Calculated properties

Formula  Symmetry  Functional  Remark  Result
K6Na6BiSb3  Cm  PET-OMat-S (machine-learned potential)  -  Hill-averaged shear modulus G_H 7.78 GPa; Young's modulus (Voigt–Reuss–Hill average) 19.68 GPa; highest phonon frequency at q = 0 for the cell used in the calculation 166.6 cm⁻¹; mixing energy relative to K3Na3Bi2 and K3Na3Sb2 in the P3m1 structure -0.199 meV/atom; VRH Poisson's ratio 0.264; longitudinal sound speed in the polycrystalline material 3.029 km s⁻¹
Pt2AuPd5  I4/mmm  PET-OMAD-S (machine-learned potential)  -  Hill-averaged shear modulus G_H 47.41 GPa; Young's modulus (Voigt–Reuss–Hill average) 132.1 GPa; single-crystal elastic constant C11 278.4 GPa; single-crystal elastic constant C12 149.9 GPa; single-crystal elastic constant C13 189.3 GPa; single-crystal elastic constant C33 240.4 GPa
MgZn5Se4Te2  P31m  PET-OMAD-S (machine-learned potential)  -  Hill-averaged shear modulus G_H 22.27 GPa; Young's modulus (Voigt–Reuss–Hill average) 58.79 GPa; single-crystal elastic constant C11 86.13 GPa; single-crystal elastic constant C12 42.70 GPa; single-crystal elastic constant C13 32.96 GPa; single-crystal elastic constant C33 100.7 GPa
Ni5Ge  C2/m  PET-OMat-S (machine-learned potential)  -  Hill-averaged shear modulus G_H 64.88 GPa; Young's modulus (Voigt–Reuss–Hill average) 174.6 GPa; VRH Poisson's ratio 0.346; longitudinal sound speed in the polycrystalline material 5.500 km s⁻¹; transverse sound velocity v_t of the polycrystalline aggregate 2.670 km s⁻¹; Debye temperature from elastic constants 400.1 K
Ti5Cu3  Im-3m  DFT-r2SCAN  -  Hill-averaged shear modulus G_H 19.69 GPa; Young's modulus (Voigt–Reuss–Hill average) 56.28 GPa; single-crystal elastic constant C11 148.4 GPa; single-crystal elastic constant C12 124.1 GPa; single-crystal elastic constant C44 27.25 GPa; VRH Poisson's ratio 0.429
TaVGa  Imma  PET-OMat-S (machine-learned potential)  -  Hill-averaged shear modulus G_H 87.31 GPa; Young's modulus (Voigt–Reuss–Hill average) 225.0 GPa; VRH Poisson's ratio 0.288; longitudinal sound speed in the polycrystalline material 5.199 km s⁻¹; transverse sound velocity v_t of the polycrystalline aggregate 2.836 km s⁻¹; Debye temperature from elastic constants 378.7 K
Pd5Ag7  C2/m  EAM (force field)  -  Hill-averaged shear modulus G_H 37.77 GPa; Young's modulus (Voigt–Reuss–Hill average) 103.2 GPa; VRH Poisson's ratio 0.366; longitudinal sound speed in the polycrystalline material 4.005 km s⁻¹; transverse sound velocity v_t of the polycrystalline aggregate 1.840 km s⁻¹; Debye temperature from elastic constants 245.2 K
MgHf2Zr  P4mm  PET-OMAD-S (machine-learned potential)  -  Hill-averaged shear modulus G_H 35.81 GPa; Young's modulus (Voigt–Reuss–Hill average) 92.89 GPa; single-crystal elastic constant C11 145.5 GPa; single-crystal elastic constant C12 27.94 GPa; single-crystal elastic constant C13 60.24 GPa; single-crystal elastic constant C33 99.65 GPa
ZrPdSn  Pnma  MACE-MPA-0 (machine-learned potential)  doubtful: it relaxed to a cell whose proportions differ from the given one's by over 8%  Hill-averaged shear modulus G_H 58.27 GPa; Young's modulus (Voigt–Reuss–Hill average) 152.6 GPa; VRH Poisson's ratio 0.309; longitudinal sound speed in the polycrystalline material 4.809 km s⁻¹; transverse sound velocity v_t of the polycrystalline aggregate 2.528 km s⁻¹; Debye temperature from elastic constants 314.3 K
BaSrCdAs2  Cmc21  PET-OMat-S (machine-learned potential)  -  Hill-averaged shear modulus G_H 22.45 GPa; Young's modulus (Voigt–Reuss–Hill average) 55.67 GPa; VRH Poisson's ratio 0.240; longitudinal sound speed in the polycrystalline material 3.562 km s⁻¹; transverse sound velocity v_t of the polycrystalline aggregate 2.084 km s⁻¹; Debye temperature from elastic constants 218.3 K
NaCl-type BaPo  -  DFT-HSE06  -  Hill-averaged shear modulus G_H 15.84 GPa; Young's modulus (Voigt–Reuss–Hill average) 39.76 GPa; single-crystal elastic constant C11 64.51 GPa; single-crystal elastic constant C12 8.33 GPa; single-crystal elastic constant C44 10.58 GPa; VRH Poisson's ratio 0.255
Cs2AuCuSe2  C2/m  DFT-PBEsol  -  Hill-averaged shear modulus G_H 6.02 GPa; Young's modulus (Voigt–Reuss–Hill average) 16.01 GPa; VRH Poisson's ratio 0.330; longitudinal sound speed in the polycrystalline material 2.146 km s⁻¹; transverse sound velocity v_t of the polycrystalline aggregate 1.082 km s⁻¹
Y3Sc2AlN6  Cm  SevenNet-0 (machine-learned potential)  -  Hill-averaged shear modulus G_H 87.33 GPa; Young's modulus (Voigt–Reuss–Hill average) 221.9 GPa; VRH Poisson's ratio 0.271
SnGeSe2Te2  P1  PET-MAD-S 1.6 (machine-learned potential)  -  Hill-averaged shear modulus G_H 10.26 GPa; Young's modulus (Voigt–Reuss–Hill average) 25.57 GPa; highest phonon frequency at q = 0 for the cell used in the calculation 266.7 cm⁻¹; VRH Poisson's ratio 0.246; longitudinal sound speed in the polycrystalline material 2.462 km s⁻¹; transverse sound velocity v_t of the polycrystalline aggregate 1.429 km s⁻¹
Zr2S3OI4  P1  SevenNet-l3i5+D3(BJ) (machine-learned potential)  -  Hill-averaged shear modulus G_H 7.89 GPa; Young's modulus (Voigt–Reuss–Hill average) 20.63 GPa; highest phonon frequency at q = 0 for the cell used in the calculation 584.4 cm⁻¹; mixing energy relative to ZrS2I2 and ZrO2I2 in the P-1 structure -42.28 meV/atom; VRH Poisson's ratio 0.307
Zr2TiFe2Cu  I4/mmm  PET-OMat-S (machine-learned potential)  -  Hill-averaged shear modulus G_H 39.29 GPa; Young's modulus (Voigt–Reuss–Hill average) 107.2 GPa; highest phonon frequency at q = 0 for the cell used in the calculation 247.9 cm⁻¹; mixing energy relative to Zr3Fe2Cu and Ti3Fe2Cu in the P4/mmm structure 33.59 meV/atom; VRH Poisson's ratio 0.364; longitudinal sound speed in the polycrystalline material 5.043 km s⁻¹